Compound & Space group & Case & Theory & Remark & Average rate of phonon scattering by defects at 2 THz from bond-stiffness changes alone [ns⁻¹] & Average rate of phonon scattering by defects at 3 THz from bond-stiffness changes alone [ns⁻¹] & Average rate of phonon scattering by defects at 4 THz from bond-stiffness changes alone [ns⁻¹] & Average rate of phonon scattering by defects at 6 THz from bond-stiffness changes alone [ns⁻¹] & Average rate of phonon scattering by defects at 8 THz from bond-stiffness changes alone [ns⁻¹] & Average rate of phonon scattering by defects at 12 THz from bond-stiffness changes alone [ns⁻¹] \\
\hline
4H-SiC & #186 & La substituting for C (La$_\text{C}$), 4H, hexagonal C site, q=+2, 1 unpaired e⁻, La displaced from the lattice site, 1·10²⁰ defects per cm³, free-carrier scattering neglected & HSE06 (partly with r²SCAN force constants) + T-matrix and Boltzmann transport & the same calculation in r2SCAN missed its lab check on dopants that give free carriers; the defect's scattering is probably a little low; leaves out scattering by the defect's spin or reorientation; from a small supercell, whose images affect the defect strongly & 0.44 & 2.6 & 11 & 170 & 230 & 180 \\